Calculated properties

Within rev-vdW-DF2, the band of the Si-O stretch of OH bonded to Hf and Si (one mode per cell) at the reacting site after the step O-H* + HfCl4 → O-HfCl3* + HCl on alpha-cristobalite SiO2 (101) surface carrying 4.9 × 10¹⁴ single silanols/cm² (1.6 nm² per periodic cell) (remark: the product may have lower forms) is found to have a mean length of the stretching bonds of 1.688 Å.